Computed values

With r2SCAN meta-GGA, we obtain for Hf-site Ti (Ti$_\text{Hf}$) (site 1 of 2) in Hf$_4$C$_2$AsTe [P-6m2] (1/16 substitution) a substitution energy of 0.30 eV.

Calculations on Mg2Cd4S4TeSe [Cm] with r2SCAN meta-GGA yield a hole mass (harmonic mean over directions) of 0.447 m_e, a shear modulus (Hill average) of 17.05 GPa, a Young's modulus (Hill average) of 46.34 GPa, an energy of mixing from MgCd2S2Te and MgCd2S2Se in the Imm2 structure of 2.736 meV/atom, a Poisson's ratio (Hill average) of 0.359 and a longitudinal speed of sound in a polycrystal of 4.224 km/s.

With r2SCAN meta-GGA, we obtain for the neutral Sc vacancy (V$_\text{Sc}$) (13-fold site) in Sc$_3$ZnN [Imma] (30-atom supercell, elemental reference states) a formation energy of 3.09 eV.

Calculations on LaYSc2Pt4 [P4/mmm] with vdW-DF2 yield a density of states within about 0.4 eV of the Fermi level of 0.727 states/eV per atom.